Calculated properties

OH-terminated α-cristobalite SiO2(101) bearing 4.9 single Si–OH groups per square nanometer, S atom (in FeHS; bonded to H and Fe; accepting an H bond from O) of the adsorbed product of the step O-Fe(C5H5)* + H2S → O-Fe(SH)* + CpH (earlier: FeCp2 binds at O-H and loses Cp as CpH), adsorbate coverage of 0.61 per nm² / r2SCAN on r2SCAN+rVV10 geometries (remark: the product may have lower forms; less sure, as electrons probably drifted into a level that the hole pulls down) / Bader charge of S with the core hole (hole charge included) -0.29 e / ΔN_Bader of the adsorbate (core-hole state minus ground state, overestimates charge transfer) 0.22
2H-MoS2 (space group P6_3/mmc), titanium at the molybdenum position neighboring an interstitial hydrogen atom, 2H phase, at the experimental lattice parameters, q = -1 / r²SCAN / partial charge q from Bader analysis of one S atom 3.9 Å away from the defect center, the higher in signed value of 2 types there -0.65 e / average net Bader charge of 2 sulfur atoms at a distance of 4.0 Å from the defect centre -0.66 e / average net Bader charge of 2 molybdenum atoms at a distance of 4.3 Å from the defect centre 1.22 e